Simulation summary

At the r²SCAN+rVV10 level, TiGeO₄ (Cmmm) shows a shear modulus of 133 GPa and a Young's modulus of 339 GPa.
According to DFT (r2SCAN), SrIr2O6 (C2/m) has a shear modulus of 41 GPa and a Young's modulus of 109 GPa.
At the DFT (r2SCAN) level, FeIr (Pm3̄m) shows a shear modulus of 96 GPa and a Young's modulus of 255 GPa.
At the DFT (PBEsol) level, Nb5SeS4 (P-6m2) shows a shear modulus of 102 GPa and a Young's modulus of 259 GPa.
According to DFT (r2SCAN), TiBeB (P6₃/mmc) has a shear modulus of 144 GPa and a Young's modulus of 343 GPa.
At the DFT (PBEsol) level, ZnAlBO₄ (Pnma) shows a shear modulus of 88 GPa and a Young's modulus of 229 GPa.
At the DFT (r2SCAN) level, MnCuSi₂P₄ (I4̄) shows a shear modulus of 24 GPa and a Young's modulus of 66 GPa.
According to DFT (PBEsol), Pt2CuAl4 (R-3m) has a shear modulus of 38 GPa and a Young's modulus of 105 GPa.
According to DFT (r2SCAN), Fe₂Co₇Al₂B₈ (I4̄m2) has a shear modulus of 148 GPa and a Young's modulus of 372 GPa.
According to DFT (PBEsol), CoNi₂Ga₂Ge (Amm2) has a shear modulus of 88 GPa and a Young's modulus of 223 GPa.
According to r²SCAN+U, BiNiO4 (I41md) has a shear modulus of 57 GPa and a Young's modulus of 151 GPa.
According to DFT (PBEsol), HfTaWB₂ (P4/mbm) has a shear modulus of 191 GPa and a Young's modulus of 463 GPa.
According to r²SCAN+rVV10, Tl₄In₈Sn₃Te₁₉ (C2) has a shear modulus of 10 GPa and a Young's modulus of 25 GPa.
At the DFT (r2SCAN) level, ThTiO4 (I41/a) shows a shear modulus of 45 GPa and a Young's modulus of 124 GPa.
At the DFT (r2SCAN) level, Nb7VC8 (Fm-3m) shows a shear modulus of 211 GPa and a Young's modulus of 512 GPa.
According to r²SCAN+rVV10, Ni₂RhIr₂ (C2/m) has a shear modulus of 149 GPa and a Young's modulus of 381 GPa.